First-principles data

* barium titanium nitride BaTiN2 (P4/nmm, #129): DD-r2SCANH with spin-orbit coupling excess of the smallest direct bandgap over the fundamental bandgap at the DD-r2SCANH level 0.18 eV
* BNNb2 (Cmcm, #63): anisotropic Eliashberg theory in r2SCAN anisotropic Eliashberg Tc (r2SCAN) 10.9 K
* BiINiO6 (P-31c, #163): r2SCAN+U calculated band gap 2.20 eV
* silver indium gallium selenide Ag2InGaSe4 (I-4, #82), temperature: 900, bands: hse06, doping: 19: Boltzmann transport at a constant relaxation time (r2SCAN's bands fitted to HSE06's, with spin-orbit coupling) thermoelectric power from the band structure alone for 10¹⁹ holes/cm³ at 900 K 486 μV K⁻¹, transport effective mass at a hole density of 10¹⁹ cm⁻³ and 900 K 1.03 mₑ, complexity factor at 900 K under 10¹⁹ cm⁻³ hole doping 1.7, p-type PF_max (900 K, τ = 10 fs) 39.8 μW/(cm K²), maximum p-type power factor along the best axis at 900 K (τ = 10 fs) 43.0 μW/(cm K²), p-type power factor anisotropy at 900 K (best-axis peak over worst-axis value at the same doping) 1.1
* hafnium vanadium oxide HfV3O9 (Cc, #9): r2SCAN+U formation energy per atom -2.69 eV atom⁻¹
* bismuth magnesium tin oxide Bi2MgSnO6 (P21/c, #14): r2SCAN mean atomic volume 12.8 A^3/atom
* Al4Sb2SeSn (I-42m, #121): r2SCAN+rVV10 magnetic moment 0.00 μB per atom
* MgV2O5 (Cmcm): HSE06 calculated minimum direct energy gap 3.85 eV
* indium aluminum antimonide InAlSb2 (I-42d, #122): strained cells' stresses (r2SCAN+rVV10) AMSET input longitudinal modulus 88 GPa
* hafnium titanium boride HfTi3B8 (P6/mmm, #191): r2SCAN, at 300 K with vibrations r2SCAN volume at room temperature including vibrational effects 8.96 A^3/atom
* potassium platinum oxide K2PtO2 (Immm, #71): r2SCAN mean atomic volume 17.2 A^3/atom
* MnPdSO6 (P-31c): r2SCAN+U mean atomic volume 10.2 A^3/atom
* V2WCr3 (Cmmm): r2SCAN bulk modulus B0 133 GPa
* tantalum platinum selenide Ta2Pt3Se8 (Pbam, #55): r2SCAN mean atomic volume 23.4 A^3/atom
* mitrofanovite Pt3Te4 (R-3m, #166): r2SCAN+D4 hyperbolic window width ΔE 0.00 eV, CIELAB chroma C*ab 4, CIELAB L* 85, a* -2, CIELAB b* 3, smallest principal plasma frequency ħω_p 3.00 eV
* magnesium zinc selenide MgZn4Se5 (I-4, #82), temperature: 600, bands: hse06, carriers: electrons, doping: 19: perturbation theory (r2SCAN) high-frequency dielectric constant used as input to AMSET 5.9